Computed values

Task: estimate the G0W0@ωB97X-D3(BJ)//ωB97X-D3(BJ) result for gaseous Al(NEt2) (name: (diethylamido)aluminium) (remark: not checked against measurements).
Answer: binding energy of occupied level 8 counted down from the HOMO, degenerate levels counted once 15.4 eV, binding energy of occupied level 9 counted down from the HOMO, degenerate levels counted once 16.0 eV, binding energy of occupied level 10 counted down from the HOMO, degenerate levels counted once 16.2 eV, binding energy of occupied level 11 counted down from the HOMO, degenerate levels counted once 19.5 eV, binding energy of occupied level 12 counted down from the HOMO, degenerate levels counted once 20.3 eV and binding energy of occupied level 13 counted down from the HOMO, degenerate levels counted once 23.0 eV

Task: estimate the G0W0@ωB97X-D3(BJ)//ωB97X-D3(BJ) result for gaseous SiMe(OH) (name: hydroxo(methyl)silicon) (remark: not checked against measurements).
Answer: binding energy of occupied level 8 counted down from the HOMO, degenerate levels counted once 22.6 eV and binding energy of occupied level 9 counted down from the HOMO, degenerate levels counted once 31.5 eV

Task: estimate the G0W0@ωB97X-D3(BJ)//ωB97X-D3(BJ) result for gaseous SF2 (name: sulfur difluoride) (remark: not checked against measurements).
Answer: binding energy of occupied level 8 counted down from the HOMO, degenerate levels counted once 24.3 eV, binding energy of occupied level 9 counted down from the HOMO, degenerate levels counted once 38.2 eV and binding energy of occupied level 10 counted down from the HOMO, degenerate levels counted once 39.2 eV

Task: estimate the G0W0@ωB97X-D3(BJ)//ωB97X-D3(BJ) result for gaseous TeH(hmds) (name: (bis(trimethylsilyl)amido)hydridotellurium) (remark: not checked against measurements).
Answer: binding energy of occupied level 8 counted down from the HOMO, degenerate levels counted once 12.9 eV, binding energy of occupied level 9 counted down from the HOMO, degenerate levels counted once 13.4 eV, binding energy of occupied level 10 counted down from the HOMO, degenerate levels counted once 13.7 eV, binding energy of occupied level 11 counted down from the HOMO, degenerate levels counted once 14.2 eV, binding energy of occupied level 12 counted down from the HOMO, degenerate levels counted once 14.5 eV and binding energy of occupied level 13 counted down from the HOMO, degenerate levels counted once 14.9 eV

Q: What does G0W0@ωB97X-D3(BJ)//ωB97X-D3(BJ) give for gaseous Te(SH)2 (name: bis(sulfanyl)tellurium) (remark: not checked against measurements)?
A: The binding energy of occupied level 8 counted down from the HOMO, degenerate levels counted once is 18.9 eV, the binding energy of occupied level 9 counted down from the HOMO, degenerate levels counted once is 22.6 eV and the binding energy of occupied level 10 counted down from the HOMO, degenerate levels counted once is 23.6 eV.

Task: estimate the G0W0@ωB97X-D3(BJ)//ωB97X-D3(BJ) result for gaseous CH3CCl3 (name: 1,1,1-trichloroethane) (remark: not checked against measurements).
Answer: binding energy of occupied level 8 counted down from the HOMO, degenerate levels counted once 24.2 eV, binding energy of occupied level 9 counted down from the HOMO, degenerate levels counted once 25.4 eV and binding energy of occupied level 10 counted down from the HOMO, degenerate levels counted once 29.1 eV

Task: estimate the G0W0@ωB97X-D3(BJ)//ωB97X-D3(BJ) result for gaseous GaMe3(NH3) (name: amminetrimethylgallium) (remark: not checked against measurements).
Answer: binding energy of occupied level 8 counted down from the HOMO, degenerate levels counted once 21.4 eV, binding energy of occupied level 9 counted down from the HOMO, degenerate levels counted once 24.2 eV and binding energy of occupied level 10 counted down from the HOMO, degenerate levels counted once 29.3 eV

Task: estimate the G0W0@ωB97X-D3(BJ)//ωB97X-D3(BJ) result for gaseous ZnCl2(OMe2) (name: dichloro(dimethyl ether)zinc) (remark: not checked against measurements).
Answer: binding energy of occupied level 8 counted down from the HOMO, degenerate levels counted once 14.9 eV, binding energy of occupied level 9 counted down from the HOMO, degenerate levels counted once 15.5 eV, binding energy of occupied level 10 counted down from the HOMO, degenerate levels counted once 17.3 eV, binding energy of occupied level 11 counted down from the HOMO, degenerate levels counted once 17.3 eV, binding energy of occupied level 12 counted down from the HOMO, degenerate levels counted once 17.5 eV and binding energy of occupied level 13 counted down from the HOMO, degenerate levels counted once 17.7 eV

Q: What does G0W0@ωB97X-D3(BJ)//ωB97X-D3(BJ) give for gaseous InCl2(hmds) (name: (bis(trimethylsilyl)amido)dichloroindium) (remark: not checked against measurements)?
A: The binding energy of occupied level 8 counted down from the HOMO, degenerate levels counted once is 12.4 eV, the binding energy of occupied level 9 counted down from the HOMO, degenerate levels counted once is 12.5 eV, the binding energy of occupied level 10 counted down from the HOMO, degenerate levels counted once is 13.8 eV, the binding energy of occupied level 11 counted down from the HOMO, degenerate levels counted once is 14.1 eV, the binding energy of occupied level 12 counted down from the HOMO, degenerate levels counted once is 14.5 eV and the binding energy of occupied level 13 counted down from the HOMO, degenerate levels counted once is 14.9 eV.

Task: estimate the G0W0@ωB97X-D3(BJ)//ωB97X-D3(BJ) result for gaseous ZnMe(OCH2CF3) (name: methyl(2,2,2-trifluoroethoxo)zinc) (remark: not checked against measurements).
Answer: binding energy of occupied level 8 counted down from the HOMO, degenerate levels counted once 15.2 eV, binding energy of occupied level 9 counted down from the HOMO, degenerate levels counted once 15.9 eV, binding energy of occupied level 10 counted down from the HOMO, degenerate levels counted once 16.2 eV, binding energy of occupied level 11 counted down from the HOMO, degenerate levels counted once 17.0 eV, binding energy of occupied level 12 counted down from the HOMO, degenerate levels counted once 17.4 eV and binding energy of occupied level 13 counted down from the HOMO, degenerate levels counted once 17.4 eV

Task: estimate the G0W0@ωB97X-D3(BJ)//ωB97X-D3(BJ) result for gaseous Sb(tBu)Cl2 (name: (tert-butyl)dichloroantimony) (remark: not checked against measurements).
Answer: binding energy of occupied level 8 counted down from the HOMO, degenerate levels counted once 13.3 eV, binding energy of occupied level 9 counted down from the HOMO, degenerate levels counted once 13.5 eV, binding energy of occupied level 10 counted down from the HOMO, degenerate levels counted once 14.2 eV, binding energy of occupied level 11 counted down from the HOMO, degenerate levels counted once 15.5 eV, binding energy of occupied level 12 counted down from the HOMO, degenerate levels counted once 15.6 eV and binding energy of occupied level 13 counted down from the HOMO, degenerate levels counted once 17.4 eV

Q: What does G0W0@ωB97X-D3(BJ)//ωB97X-D3(BJ) give for gaseous Al(SiCl3)Cl2 (name: dichloro(trichlorosilyl)aluminium) (remark: not checked against measurements)?
A: The binding energy of occupied level 8 counted down from the HOMO, degenerate levels counted once is 15.7 eV, the binding energy of occupied level 9 counted down from the HOMO, degenerate levels counted once is 18.0 eV, the binding energy of occupied level 10 counted down from the HOMO, degenerate levels counted once is 25.5 eV and the binding energy of occupied level 11 counted down from the HOMO, degenerate levels counted once is 26.6 eV.